Calculated properties

Task: estimate the r2SCAN+rVV10 result for a surface O atom (bonded to H and Si, and to La of the adsorbate; 0.1 Å above the adsorbate-free surface's top heavy atom) beside intact adsorbed La(iPrCp)3 on (101) face of alpha-cristobalite SiO₂ carrying 4.9 hydroxyls per square nanometre as single silanols (areal coverage of 0.61 per square nanometer).
Answer: interatomic distance between bonded O and H atoms 0.97 Å, interatomic distance between bonded O and Si atoms 1.65 Å and O–La bond length to the adsorbate 2.68 Å